{"formula": "Si: silicon with 1 C, 1 F and 1 H added, and 2 Si removed, structure fbb364", "xc": "PBEsol", "energy from the start [eV]": -0.22}